DFT (PBE) predicts that AgCl2Li (Pmmn) has a CBM effective mass of 0.40 m₀.
optB88-vdW gives InLuO8Ta2 (P2) a CBM effective mass of 1.91 m₀.